First-principles data

Within DFT (r2SCAN), Mg2LaLi (Cmcm) is found to have a theoretical band gap of 0.00 eV.

Within DFT (r2SCAN), iodosodalite (Al3Na4Si3O12I) is found to have a static dielectric constant of 5.2.